Computed values

VIr2Al8 (Immm) by HSE06 (remark: doubtful: it includes the strain energy of another functional's geometry) -> formation energy -0.70 eV/atom
Cs2RbGaF6 (Fm-3m), (110) surface, 6.5 Å film by r2SCAN -> surface energy 0.33 J/m2
hexagonal EuHg3 (P63/mmc) by HSE06 (remark: not the ground state) -> magnetic moment 1.82 μB/atom
tetragonal Zr2Ti3VC6 (P4/mmm), Ta substitutional on Zr, 1 out of 8 by vdW-DF2 (remark: doubtful: it includes the strain energy of another functional's geometry) -> substitution energy -0.14 eV